Calculations on hexagonal lithium iridium sulfide LiIrS2 in P6_3/mmc with DFT-LDA (remark: doubtful: it includes the strain energy of another functional's geometry) yield an energy of formation of -0.76 eV/atom.
With DFT-LDA, we obtain for zincblende AlP in F-43m ((111) in-plane biaxial strain of -2.4%) a calculated band gap of 1.19 eV. When unstrained AlP (zincblende, F-43m) is measured, the band gap is 2.42 eV (300 K, indirect).
Calculations on orthorhombic cadmium tin oxide Cd2SnO4 in Pbam (strained +2.4% in shear between [001] and [010]) with LAK yield a calculated smallest direct gap of 1.435 eV.
Calculations on rhombohedral strontium lanthanum lead oxide SrLa2PbO6 in R-3 (same cell size and shape as SrLa2SnO6) with PBEsol0 yield a calculated smallest direct gap of 5.611 eV.
Calculations on tetragonal magnesium lanthanum zirconium oxide MgLa2ZrO in P4/mmm with GGA-PBEsol yield a density of states within about 0.4 eV of the Fermi level of 0.897 states/eV per atom and a highest zone-centre vibration of the computed cell of 499.2 cm⁻¹.
With r2SCAN meta-GGA, we obtain for tetragonal lanthanum gold cadmium germanide LaAuCdGe2 in I-4m2 a volume of 21.8 Å³/atom.
With GGA-PBEsol, we obtain for cubic Sc-Ir-Fe-Ga compound ScIrFeGa in F-43m a calculated band gap of 0.00 eV.
Calculations on rhombohedral magnesium platinum arsenide Mg2Pt3As in R-3m with SevenNet-0 (machine-learned potential) yield an elastic constant C44 of 13.86 GPa, a Poisson's ratio (Hill average) of 0.427, a longitudinal speed of sound in a polycrystal of 3.805 km/s, a transverse speed of sound in a polycrystal of 1.355 km/s and an elastic Debye temperature of 176.6 K.
Calculations on trigonal Pt2TiS2Se4 in P3m1 (P = 1 GPa) with DFT-LDA yield a density of states within about 0.2 eV of the Fermi level of 0.293 states/eV per atom.
Calculations on orthorhombic SnZnCu2Se2S2 in Cmm2 with r2SCAN meta-GGA yield an energy of formation of -0.52 eV/atom.
Calculations on gamma-Ge3N4 in Fd-3m (P = 10 GPa) with r2SCAN meta-GGA yield a volume of 9.5 Å³/atom.
With WC, we obtain for orthorhombic ordered Ta0.25Nb0.75 in Cmcm a density of states within about 0.2 eV of the Fermi level of 1.488 states/eV per atom.
With HSE06 hybrid DFT, we obtain for CsPS3 in Immm a lattice constant a of 7.337 Å, a lattice constant b of 9.367 Å, a lattice constant c of 9.683 Å, a density of 2.596 g/cm³, a mean distance to the nearest neighbour of 2.358 Å and a mean distance from S to its nearest neighbour of 2.027 Å.
With HSE06+D3, we obtain for hexagonal BI3 in P6_3/m (P = 8 GPa) (remark: without LO-TO splitting) a top optical phonon of 745 cm-1.
Calculations on Mg3SnTe4 in I-42m with r2SCAN meta-GGA yield a density of 3.980 g/cm³, a mean distance to the nearest neighbour of 2.839 Å, a lattice constant a of 6.658 Å, a lattice constant c of 13.21 Å and a mean distance from the Mg site to its 4 nearest neighbours of 2.810 Å.
With HSE06 hybrid DFT, we obtain for orthorhombic Ca-Au-Ga compound Ca2Au3Ga in Pmm2 (same cell size and shape as Ba2Au3Ga) (remark: without LO-TO splitting) a top optical phonon of 164 cm-1.
With r2SCAN meta-GGA, we obtain for rhombohedral Hg7Se6Te in R3m (same cell size and shape as Cd7Se6Te) a lowest optical phonon at the zone centre (negative if imaginary) of 11.83 cm⁻¹.
With rMS-RPBEl, we obtain for tetragonal ordered Ga0.2Al0.8N in I-4 a volume of 10.8 Å³/atom.
Calculations on A15 Cr3Si (ε_biax = -3.6% in the (110) plane, all other strains zero) with r2SCAN meta-GGA yield a lowest optical phonon at the zone centre (negative if imaginary) of 238.2 cm⁻¹.
Calculations on hexagonal diamond Si ((10-10) in-plane biaxial strain of -1.5%) with PET-OMAD-S (machine-learned potential) yield an energy relative to the unstrained cell of 5.107 meV/atom and a mean in-plane stress, positive in tension of -2.759 GPa.
With GGA-PBEsol, we obtain for Ba6Se3TeS2 in C2/m (-3% biaxial strain in the (001) plane) a lowest optical phonon at the zone centre (negative if imaginary) of 46.89 cm⁻¹, a mean electronic relative permittivity of 5.677 and a long-wavelength refractive index (mean over directions) of 2.383.
Calculations on orthorhombic Ca-Lu-Rh compound CaLuRh2 in Cmmm with PBEsol+DMFT yield a largest lasting moment of a d shell in the paramagnet of 0.000 μB, a largest instantaneous moment of a d shell of 1.085 μB and a mass enhancement of the quasiparticles of 1.060.
With PBEsol+D3(BJ), we obtain for trigonal lithium strontium selenide Li2SrSe2 in P-3m1 an energy of formation of -1.61 eV/atom.
Calculations on trigonal CdPb2S2Se in P3m1 with r2SCAN meta-GGA (remark: without LO-TO splitting) yield a top optical phonon of 239 cm-1.